Computed values

Calculations on the reaction Ru(chd)(CO)3 → Ru(chd)(CO)2* + CO (Ru(chd)(CO)3 = tricarbonyl(1,3-cyclohexadiene)ruthenium) at a full inhibitor layer of bis(dimethylamino)dimethylsilane (bound by SiMe2(NMe2)2 + H* → SiC4H12N* + C2H7N; 0.7 per nm²) on methylated amorphous SiO2 (a model of SiOCH), with 2.8 Si-CH3 and 1.4 OH per nm² (1.45 nm² cell, gas at 10 Pa) with transition-state theory on r2SCAN+rVV10 (remark: not checked against measurements; a spectator ligand has slipped on or left its metal; from a constrained structure, not a true saddle; one patch of a glass that a learned potential made; the constraint may raise the top; the slab may have a lower form; the true top may be higher; with estimated vibrations) yield a log10 of the net rate per site in s⁻¹ at 150 °C, for this reaction in the absence of competing ones of -23.0, a log10 of the net rate per site in s⁻¹ at 250 °C, for this reaction in the absence of competing ones of -18.9 and a log10 of the net rate per site in s⁻¹ at 350 °C, for this reaction in the absence of competing ones of -16.1. With scalar-relativistic r2SCAN, we obtain for a neutral Co atom interacting with a neutral Pd atom in vacuum (lowest unrestricted SCF solution located) a net number of unpaired electrons at 1.3 Å of 3, a net number of unpaired electrons at 1.4 Å of 3, a net number of unpaired electrons at 1.5 Å of 3, a net number of unpaired electrons at 1.6 Å of 3, a net number of unpaired electrons at 1.8 Å of 3 and a net number of unpaired electrons at 2 Å of 3. With r2SCAN + Landauer transport, we obtain for the Mo/Cl/Mo sandwich with bcc (110) leads and an Cl coverage of 12.5 atoms/nm² (listed in order from bottom to top, close-packed rows aligned in plane) (remark: this method missed its lab check on sharp joins of pure metals; an idealized interface; tunneling, so only an order of magnitude) a RA of 196 fΩ m², a mean electron reflection probability of 99.6 % and a Landauer conductance divided by cross-sectional area of 0.005070 ×10¹⁵ S/m². Calculations on an O atom (bonded to 1 Ga and 2 Zn; 3.58 Å from the defect) at interstitial H (charge -1; as a hydroxyl; nearest metals Zn at 2.4 Å, Ga at 2.5 Å, Ga at 2.7 Å, Zn at 2.9 Å and Zn at 2.9 Å) in glassy InGaZnO<sub>4</sub> with DFT (r2SCAN) (remark: not checked against measurements; a learned potential made the glass; it may ionize in a larger cell; metals trap two of the electrons, and in HSE06 such forms are almost never as stable as charge +1; without the cell's charged background, about 0.2 eV higher per unit of positive charge; with the core hole its sign may differ) yield an initial-state O 1s core-level binding energy shift relative to the O average in the defect-free film of -0.45 eV and an initial-state contribution to the O 1s binding energy shift, referenced to the same atom with no defect present of -0.07 eV. Calculations on an O atom (neighbours Ga at 1.89 Å (which has 5 O), Ga at 2.05 Å (5 O), Ga at 2.07 Å (4 O), Ga at 2.16 Å (5 O); 3.45 Å from the defect) at an O vacancy (charge +2; the missing O was bonded to 3 Ga; nearest metals Ga at 2.4 Å, Ga at 2.5 Å, Ga at 2.6 Å, Ga at 3.5 Å and Ga at 3.5 Å) in glassy Ga<sub>2</sub>O<sub>3</sub> with r2SCAN ΔSCF (remark: not checked against measurements; a learned potential made the glass; includes a lasting rearrangement of the glass; without the cell's charged background, about 0.2 eV higher per unit of positive charge) yield an E<sub>B</sub>(O 1s) − ⟨E<sub>B</sub>(O 1s, defect-free film)⟩ of 0.00 eV. Calculations on an interstitial zinc atom (Zn<sub>i</sub>) in diamond cubic Si [Fd-3m] (charge +1, spin 1/2, about Td symmetry, nucleus: Si with 4 Si at 2.36 to 2.42 Å and 1 Zn at 2.76 Å, 2.76 Å from the atom with the most spin, mean of 6 alike) with hybrid DFT (HSE06) (remark: probably depends on the cell's size; the isotropic part lacks core polarization) yield a ²⁹Si isotropic hf coupling (A<sub>xx</sub> + A<sub>yy</sub> + A<sub>zz</sub>)/3 of -26.3 MHz and a ²⁹Si anisotropic hyperfine parameter b (with A∥ = a + 2b) of -0.43 MHz. Calculations on the gas-phase dissociation WO2(OH)(OtBu)⁻ → WO(OH)(OtBu)⁻ + O with ωB97M-V//ωB97X-D3(BJ) (remark: not checked against measurements) yield a dissociation energy at 0 K of 7.22 eV. With rev-vdW-DF2, we obtain for CH<sub>2</sub>C(CH<sub>2</sub>)CH<sub>2</sub>O_ads on ruthenium (0001) a minimum bond length from adsorbed-species carbon to surface ruthenium of 2.10 Å, a minimum bond length from adsorbed-species oxygen to surface ruthenium of 2.14 Å, a longest C-C bond length in the adsorbate of 1.52 Å and an intramolecular C–O bond length of the adsorbed species of 1.44 Å. Calculations on Ruddlesden-Popper-type Ba<sub>3</sub>Ti<sub>2</sub>O<sub>7</sub> ((001) film at +2% biaxial strain, space group Fmm2, the ideal Ruddlesden-Popper cell's axes a ≤ b, single domain at 0 K and fixed strain) with DFT-PBEsol (remark: the same calculation in r2SCAN+rVV10 missed its lab check; the cell is polar, so this may be a frozen ferroelectric's response) yield a lowest eigenvalue of ε(0) of 24.3, a middle eigenvalue of the static dielectric tensor of 27.2 and a highest principal value of the static permittivity tensor of 42.7. Calculations on CH<sub>4</sub> adspecies on the Si termination of tetragonal MoSi<sub>2</sub>(112) with detailed balance with unit sticking on optB88-vdW//rev-vdW-DF2 (remark: the same calculation in rev-vdW-DF2 missed its lab check on binding energies) yield a log10(k<sub>des</sub>/s⁻¹) at 200 °C of 10.8, a log10(k<sub>des</sub>/s⁻¹) at 300 °C of 11.0 and a log10(k<sub>des</sub>/s⁻¹) at 400 °C of 11.0. Calculations on the etch step (*N)2(*NH)SiF + HCOOH(g) → (*N)2SiF(OCHO)···*NH2 (HCOOH adding across the Si-N back bond (to *NH)) on β-Si<sub>3</sub>N<sub>4</sub>(0001) surface with 6.0 NH<sub>2</sub> and 6.0 NH groups per nm² (periodic surface cell, 1.50 nm² in area) with r2SCAN+rVV10 yield a ZPE correction to the activation energy from the adsorbed state of 0.02 eV, a ZPE correction to the transition-state energy (vs. separated reactants) of 0.03 eV, a zero-point energy contribution to the adsorption energy prior to reaction of 0.01 eV and a ΔE<sub>ZPE</sub> for the reaction, from isolated reactants to product of 0.04 eV. With rev-vdW-DF2//r2SCAN+rVV10, we obtain for the reaction OH* + AcOH → OAc* + H2O (AcOH = acetic acid) on amorphous MoO<sub>3</sub> with 4.1 × 10¹⁴ OH/cm² (model of Mo native oxide) (1.46 nm² of surface per supercell) (remark: r2SCAN+rVV10 missed its lab check on barriers; a lower path may exist; one patch of a glass that a learned potential made) an activation barrier from the adsorbed state of 0.68 eV and an energy of the transition state with respect to the separated reactants of -0.36 eV. With HISS, we obtain for an interstitial boron atom (B<sub>i</sub>) in monoclinic HfO<sub>2</sub> (net magnetization 0 μB (q = +3), 1 μB (q = +2), metastable geometry for q = +2) (remark: one charge is never the lowest (negative U); from an extrapolated curve; such values missed their lab check) an E(q = +2, R<sub>eq</sub> of q = +3) − E(q = +2, R<sub>eq</sub> of q = +2) of 1.04 eV and a Huang–Rhys factor in charge state +2, starting from the geometry of charge state +3 of 31. With r2SCAN-D4//ωB97X-D3(BJ), we obtain for gaseous Ru(CO)4 (name: tetracarbonylruthenium) (remark: not checked against measurements) a VIE of 8.47 eV, a first adiabatic ionization energy of 7.72 eV, a vertical electron affinity of 1.59 eV, an AEA of 2.12 eV and a vertical detachment energy of the anion of 2.47 eV. With r2SCAN-D4//ωB97X-D3(BJ), we obtain for the product complex of the gas-phase protolysis PtCl2(CO)2 + HCOOH → Pt(HCOO)Cl(CO)2 + HCl (singlet) (remark: not checked against measurements) an enthalpy change from the free reactants at 298 K of 7.8 kJ/mol. With DFT-PBEsol, we obtain for the band of the torsion of OH bonded to Sn (3 modes per cell) on hydroxylated rutile SnO2(110), with 4.7 terminal OH and 4.7 bridging OH per nm² (computational cell 1.3 nm² in area) (remark: such values missed their lab check in r2SCAN+rVV10) an ω<sub>harm</sub> (intensity-weighted mean) of 610 1/cm. With HSE06+rVV10 on r2SCAN+rVV10 geometries, we obtain for single Co adatom on a free-standing pristine GaSe monolayer (remark: not checked against measurements) a through-sheet diffusion barrier from the deepest site of 1.60 eV. Calculations on GaEt3 adsorbed on Ir(111), with a quarter layer of O in fcc hollows (2×2) (molecular adsorption, coverage 0.98 nm⁻²) with r2SCAN+rVV10 (remark: at best metastable, as a reacted form is lower in r2SCAN+rVV10) yield a sum of the net atomic Bader charges over the adsorbate of 0.27 e and a change in surface work function due to the adsorbate of -0.87 eV. With ωB97M-V//ωB97X-D3(BJ), we obtain for gaseous BMe2(AsH3) (name: (arsine)dimethylboron) (remark: not checked against measurements) a VDE (rearranged anion) of 3.16 eV. Calculations on a neutral P atom interacting with a neutral Sr atom in vacuum (lowest-lying state found, taken as positive with the positive pole at Sr) with scalar-relativistic r2SCAN yield a μ(R = 0.2 Å) of 0.69 D, a μ(R = 0.25 Å) of -1.23 D, a μ(R = 0.3 Å) of -0.25 D, a μ(R = 0.35 Å) of 0.05 D, a μ(R = 0.4 Å) of 0.49 D and a μ(R = 0.45 Å) of 0.60 D. With DFT (r2SCAN), we obtain for an interstitial magnesium atom (Mg<sub>i</sub>) in sinoite (Si<sub>2</sub>ON<sub>2</sub>) a QTAIM charge of the Mg atom with the defect in the +2 charge state of 1.77 e and a QTAIM charge of the Mg atom with the defect in the 0 charge state of 1.75 e. Calculations on O-site vacancy in amorphous quaternary In–Ga–Zn–O, In:Ga:Zn = 2:1:2 (161-atom cell, configuration 6) with HSE06 + transition-state theory with r2SCAN prefactors (remark: a learned potential made the glass; not checked against measurements; the highest saddle's energy is only estimated; corrected for the glass's own relaxation) yield a log10 defect diffusivity (cm²/s), 300 °C, E<sub>F</sub> at conduction band minimum, trapping at q = 0 of -16.3 and a log10 defect diffusivity (cm²/s), 400 °C, E<sub>F</sub> at conduction band minimum, trapping at q = 0 of -14.2. With hybrid DFT (HSE06), we obtain for a molybdenum substitutional on silicon (Mo<sub>Si</sub>) in 4H-SiC (k configuration on the Si sublattice, M(q = +2) = 0 μ_B, M(q = +1) = 1 μ_B) (remark: such barriers missed their lab check, and real ones can be far lower) an E<sub>b</sub>,p (classical, CC diagram, q = +1 before capture) of 0.04 eV and an E<sub>b</sub> (Marcus), hole capture, q = +1 of 0.03 eV. With DFT (r2SCAN), we obtain for near-interfacial V_O defect containing 2 added F atoms, a-HfO<sub>2</sub> on a-InGa<sub>3</sub>Zn<sub>2</sub>O<sub>8</sub> (5.8 Å into the a-HfO<sub>2</sub> from interface 1) (remark: one site in one model; a lower structure may be missing; not checked against measurements) an energy required to remove 2 F as free atoms, with E<sub>F</sub> at the VBM of amorphous InGa<sub>3</sub>Zn<sub>2</sub>O<sub>8</sub> of 5.59 eV, an E<sub>b</sub> relative to 2 free F atoms (positive if bound), E<sub>F</sub> at midgap of a-InGa<sub>3</sub>Zn<sub>2</sub>O<sub>8</sub> of 7.30 eV and a total energy gain from adding 2 free F atoms, with the Fermi level at the bottom of the conduction band of amorphous InGa<sub>3</sub>Zn<sub>2</sub>O<sub>8</sub> of 9.01 eV. With HISS, we obtain for an interstitial N2 molecule in amorphous In-Ga-Zn oxide (In:Ga:Zn = 10:1:1) (at a site beside a void where it rests at charge 0 as an N2 molecule, with N bonded to no metal, and N bonded to Zn at 2.32 Å, Fermi level at the conduction band minimum, against N2 gas) (remark: a learned potential made the glass; not checked against measurements; without dispersion; one site in one model) a ΔE<sub>f</sub> (charge 0) of 1.90 eV. With hybrid DFT (HSE06), we obtain for an iron substitutional on aluminum (Fe<sub>Al</sub>) in alpha-Al<sub>2</sub>O<sub>3</sub> (charge 0, spin 5/2, about C3 symmetry, nucleus: Al with 6 O at 1.85 to 1.97 Å, 2.82 Å from the atom with the most spin, mean of 3 alike) (remark: the isotropic part lacks core polarization) a smallest-magnitude principal component of A(²⁷Al) of -0.27 MHz, a ²⁷Al principal hyperfine constant A<sub>ii</sub> (middle in magnitude) of -0.37 MHz and a principal ²⁷Al hyperfine coupling of largest magnitude of 2.22 MHz. With scalar-relativistic PBE0, we obtain for a neutral Ag atom interacting with a neutral Cd atom in vacuum (most stable electronic state found, E = 0 for the dissociated atoms) (remark: not checked against measurements) a pair potential V(r) at r = 0.8 Å of 622.8 eV, a pair potential V(r) at r = 0.9 Å of 390.6 eV, a pair potential V(r) at r = 1 Å of 253.1 eV, a pair potential V(r) at r = 1.1 Å of 165.6 eV, a pair potential V(r) at r = 1.2 Å of 110.2 eV and a pair potential V(r) at r = 1.3 Å of 72.99 eV. With HSE06 on r2SCAN geometries, we obtain for a Ga atom (bonded to 4 O; to 5 O without the defect; 2.11 Å from the defect) at an O vacancy (charge +2; the missing O was bonded to 1 In and 2 Ga; nearest metals Ga at 2.1 Å, In at 2.1 Å, Ga at 2.2 Å, Ga at 2.6 Å and Ga at 3.4 Å) in amorphous indium gallium oxide with an atomic In:Ga ratio of 1:2 (remark: such values missed their lab check; a learned potential made the glass; includes a lasting rearrangement of the glass) a ⁷¹Ga quadrupole coupling constant (C_Q) of 22.1 MHz. Calculations on a Zn atom (bonded to 5 O at 2.00 to 2.27 Å) in a-InGaZnO (In:Ga:Zn = 2:1:1) (defect-free quenched configuration #2) with LAK on r2SCAN geometries (remark: such values missed their lab check; a learned potential made the glass) yield a nuclear quadrupole coupling constant C_Q of ⁶⁷Zn of -20.7 MHz. With CCSD(T)//ωB97X-D3(BJ), we obtain for dissociative electron attachment to gas-phase InF(OH) yielding In(OH)⁻ + F (remark: not checked against measurements) a thermochemical reaction threshold ΔE(0 K) of 2.72 eV. With scalar-relativistic r2SCAN, we obtain for a neutral Ar atom interacting with a neutral Ge atom in vacuum (lowest-lying state found, central collision (b = 0), energy in the centre-of-mass frame) (remark: not checked against measurements) a distance of closest approach at 1 eV of 2.132 Å, a distance of closest approach at 3 eV of 1.873 Å, a distance of closest approach at 10 eV of 1.573 Å, a distance of closest approach at 30 eV of 1.300 Å, a distance of closest approach at 100 eV of 0.999 Å and a distance of closest approach at 300 eV of 0.735 Å. Calculations on one Ni adatom on free-standing monolayer h-BN with a Stone-Wales defect (adsorption site on approach from below) with r2SCAN+rVV10 (remark: the atom heals the defect) yield a Bader effective charge of Ni, positive for electron loss of -0.22 e, a Hirshfeld spin moment of Ni of 0.00 μB, a total spin magnetic moment of 0 μB and a minimum Ni–B distance of 1.85 Å.